SrGa2Ge2 (space group #139); r2SCAN+rVV10; atomic volume 22 Å³ per atom
cesium bismuth bromide perovskite; r2SCAN+rVV10; wavenumber of the softest optical phonon 16 cm-1; highest phonon frequency 195 cm-1
KSr2Cu2Cl2 (space group #187); PBEsol; electrical resistivity of a square nanowire 8 nm wide at 300 K 29.8 micro-ohm cm
Tb2RhSi3 (space group #69); a learned potential, at 300 K with vibrations, on a structure that the potential relaxed and DFT didn't; finite-temperature volume V at 300 K (MLIP, vibrations included) 19.12 Å³ per atom